DFT results

formula  system  functional  remark  result
amorphous In-Ga-O with In:Ga = 1:5  O atom (bonded to 1 In and 2 Ga; 3.10 Å from the defect) at interstitial H (charge -1; as a hydroxyl; nearest metals Ga at 2.3 Å, Ga at 2.4 Å, In at 2.6 Å, Ga at 2.8 Å and Ga at 3.0 Å)  LAK on r²SCAN geometries  such values missed their lab check; a learned potential made the glass; metals trap two of the electrons, and in HSE06 such forms are almost never as stable as charge +1  ¹⁷O quadrupole coupling constant (C_Q) 4.44 MHz
a-InGaZnO4 cooled at a rate of 3 × 10¹² K/s  O atom (bonded to 1 In, 1 Ga and 2 Zn at 1.82 to 2.31 Å), sample 5, generated by quenching, no defect introduced  LAK on r²SCAN geometries  such values missed their lab check; a learned potential made the glass  ¹⁷O quadrupole coupling constant (C_Q) 3.21 MHz
a-InGaZnO (In:Ga:Zn = 1:1:2)  O atom (bonded to 1 In and 2 Zn; 2.78 Å from the defect) at interstitial H (charge -1; as H on metal; nearest metals In at 1.8 Å, In at 1.9 Å, Zn at 2.2 Å, Zn at 2.9 Å and Zn at 3.2 Å)  HSE06 on r²SCAN geometries  such values missed their lab check; a learned potential made the glass; usually not the lowest form at this charge; includes a lasting rearrangement of the glass; the sign means little, as η is near 1  ¹⁷O quadrupole coupling constant (C_Q) -3.40 MHz
amorphous In2O3 (a-In2O3)  O atom (bonded to 4 In; 3.47 Å from the defect) at an O vacancy holding two H (charge +2; as one H on metal and a hydroxyl; the missing O was bonded to 4 In; nearest metals In at 2.0 Å, In at 2.3 Å, In at 2.4 Å, In at 3.0 Å and In at 3.7 Å)  r2SCAN  such values missed their lab check; a learned potential made the glass; the sign means little, as η is near 1  ¹⁷O quadrupole coupling constant (C_Q) -2.27 MHz; ηQ 0.91
amorphous In-Ga-Zn oxide (In:Ga:Zn = 4:2:3)  O atom (bonded to 1 In, 1 Ga and 1 Zn at 1.79 to 2.03 Å), defect-free, quenched sample 4  r²SCAN with semicore states  such values missed their lab check; a learned potential made the glass  ¹⁷O quadrupole coupling constant (C_Q) 3.58 MHz
a-InGaZnO (In:Ga:Zn = 1:2:1)  O atom (bonded to 1 In and 2 Ga; to 1 In, 2 Ga and 1 Zn without the defect; 3.45 Å from the defect) at interstitial H (charge +1; as a hydroxyl; nearest metals Zn at 2.3 Å, Ga at 2.5 Å, In at 2.7 Å, Zn at 2.8 Å and Ga at 3.0 Å)  HSE06 on r²SCAN geometries  such values missed their lab check; a learned potential made the glass; includes a lasting rearrangement of the glass  ¹⁷O quadrupole coupling constant (C_Q) 6.64 MHz
a-InGaZnO (In:Ga:Zn = 2:1:1)  O atom (bonded to 3 In at 2.04 to 2.10 Å), sample 4, generated by quenching, no defect introduced  HSE06 on r²SCAN geometries  such values missed their lab check; a learned potential made the glass  ¹⁷O quadrupole coupling constant (C_Q) 4.51 MHz
amorphous In-Ga-O with In:Ga = 3:1  O atom (bonded to 4 In at 2.12 to 2.31 Å), sample 4, generated by quenching, no defect introduced  HSE06 on r²SCAN geometries  such values missed their lab check; a learned potential made the glass  ¹⁷O quadrupole coupling constant (C_Q) 2.49 MHz
a-InGaZnO (In:Ga:Zn = 1:3:6)  O atom (bonded to 2 In and 2 Zn at 1.99 to 2.28 Å), sample 2, generated by quenching, no defect introduced  r²SCAN with semicore states  such values missed their lab check; a learned potential made the glass  ¹⁷O quadrupole coupling constant (C_Q) 1.60 MHz
a-InGaZnO (In:Ga:Zn = 5:1:6)  O atom (bonded to 1 In, 1 Ga and 2 Zn; 3.29 Å from the defect) at an O vacancy (charge +2; the missing O was bonded to 1 In, 1 Ga and 2 Zn; nearest metals In at 2.2 Å, Zn at 2.6 Å, Zn at 2.8 Å, Ga at 2.9 Å and Zn at 3.0 Å)  r2SCAN  such values missed their lab check; a learned potential made the glass; the structure isn't a minimum in HSE06; the sign means little, as η is near 1  ¹⁷O quadrupole coupling constant (C_Q) 3.23 MHz; ηQ 0.91
amorphous In-Ga-Zn oxide (In:Ga:Zn = 3:1:1)  O atom (bonded to 4 In and 1 Ga; to 3 In and 1 Ga without the defect; 3.42 Å from the defect) at interstitial H (charge -1; as H on metal; nearest metals Zn at 1.6 Å, Zn at 1.7 Å, In at 2.6 Å, In at 2.7 Å and In at 3.5 Å)  r2SCAN  such values missed their lab check; a learned potential made the glass; usually not the lowest form at this charge; includes a lasting rearrangement of the glass; the sign means little, as η is near 1  ¹⁷O quadrupole coupling constant (C_Q) 2.23 MHz; ηQ 0.93
amorphous Ga-Zn-O with Ga:Zn = 2:1  O atom (bonded to 2 Ga and 1 Zn at 1.81 to 2.05 Å), sample 2, generated by quenching, no defect introduced  r2SCAN  such values missed their lab check; a learned potential made the glass  ¹⁷O quadrupole coupling constant (C_Q) -5.07 MHz; ηQ 0.71
amorphous In-Ga-Zn oxide (In:Ga:Zn = 4:1:1)  O atom (bonded to 4 In at 2.07 to 2.38 Å), defect-free, quenched sample 4  r2SCAN  such values missed their lab check; a learned potential made the glass  ¹⁷O quadrupole coupling constant (C_Q) -2.91 MHz; ηQ 0.55
a-InGaZnO (In:Ga:Zn = 2:1:2)  O atom (bonded to 2 In and 2 Zn; 3.92 Å from the defect) at interstitial H (charge +1; as a hydroxyl; nearest metals Zn at 2.4 Å, In at 2.5 Å, Ga at 2.5 Å, Ga at 2.5 Å and Zn at 2.6 Å)  r2SCAN  such values missed their lab check; a learned potential made the glass  ¹⁷O quadrupole coupling constant (C_Q) -1.59 MHz; ηQ 0.83
amorphous Ga2O3 (a-Ga2O3)  O atom (bonded to 3 Ga at 1.78 to 1.93 Å), sample 2, generated by quenching, no defect introduced  r2SCAN  such values missed their lab check; a learned potential made the glass  ¹⁷O quadrupole coupling constant (C_Q) 5.27 MHz; ηQ 0.51
amorphous In-Ga-Zn oxide (In:Ga:Zn = 2:2:1)  O atom (bonded to 1 In and 2 Ga; 3.40 Å from the defect) at interstitial H (charge -1; as H on metal; nearest metals In at 1.9 Å, In at 2.0 Å, In at 2.8 Å, In at 3.1 Å and In at 3.4 Å)  LAK on r²SCAN geometries  such values missed their lab check; a learned potential made the glass; usually not the lowest form at this charge  ¹⁷O quadrupole coupling constant (C_Q) 4.67 MHz